1. Mg2Ga2O5 (space group P63/mmc), on the lattice of Mg2In2O5: SCAN reflectance R at λ = 589 nm 14.57 %, RI at 589 nm 2.220, k (589 nm) 0.160, RI at 193 nm 2.090, k (193 nm) 0.639